Calculated properties

Calculations on Nb on C's site in 4H-SiC (P63mc) (on the 2a site with 4 Si neighbours at a mean 1.89 Å) with DFT (r2SCAN) yield a distance from the Nb atom to its nearest neighbour, C (charge +2) of 2.29 Å, a displacement of the Nb atom from the lattice site (charge +2) of 0.96 Å, a distance from the Nb atom to its nearest neighbour, C (charge +1) of 2.29 Å, a displacement of the Nb atom from the lattice site (charge +1) of 0.97 Å, a distance from the Nb atom to its nearest neighbour, Si (charge 0) of 2.25 Å and a displacement of the Nb atom from the lattice site (charge 0) of 0.99 Å.